Computed values

Task: estimate the r²SCAN+rVV10 result for Rb1 S1 Si1 Te2 Tl1 (C2/m).
Answer: Si-site Vzz 1.94 ×10²¹ V/m², Si quadrupolar asymmetry parameter ηQ 0.80, S-site Vzz -12.3 ×10²¹ V/m², S quadrupolar asymmetry parameter ηQ 0.59, S quadrupolar coupling magnitude 20.6 MHz and highest pure quadrupole resonance frequency of sulfur 10.9 MHz

Q: What does r2SCAN give for O6 Sc1 Sr2 Ti1 (C2/m)?
A: The Sr-site Vzz is -1.44 ×10²¹ V/m², the Sr quadrupolar asymmetry parameter ηQ is 0.39, the Sr quadrupolar coupling magnitude is 10.6 MHz, the highest pure quadrupole resonance frequency of strontium is 1.75 MHz, the Sc-site Vzz is -0.27 ×10²¹ V/m² and the Sc quadrupolar asymmetry parameter ηQ is 0.41.